Crystal  Method  Remark  log10 k_fwd (s⁻¹) at 200 °C  log10 k_fwd (s⁻¹) at 300 °C  log10 k_fwd (s⁻¹) at 400 °C  300 °C reverse rate constant per site at unit coverages, log10(k/s⁻¹)
Mo(CH2CHCH2)(ads) → Mo(ads) + CH2CHCH2(ads) on Mo(111)  harmonic transition-state theory on RPBE//rev-vdW-DF2  -  5.4  6.8  7.7  9.7
CH3CCHC(CH3)O* → CH3CCHCCH3* + O* on Co/Si-terminated CoSi(100)  harmonic transition-state theory on rev-vdW-DF2  this method missed its lab check on barriers  7.3  8.3  9.1  7.4